{"compound": "PmAgSb2", "space_group": "P4/nmm", "method": "r²SCAN+rVV10", "remark": "4f moments left out", "net spin moment [μ_B/atom]": 0.0}
{"compound": "Ca₁₆N₈ClF₇", "space_group": "P1̄", "method": "HSE06", "net spin moment [μ_B/atom]": 0.0}
{"compound": "MgIn₂GeN₄", "space_group": "I4̄2m", "method": "optB86b-vdW", "net spin moment [μ_B/atom]": 0.0}
{"compound": "YTi₂N₃", "space_group": "Immm", "method": "r²SCAN", "net spin moment [μ_B/atom]": 0.0}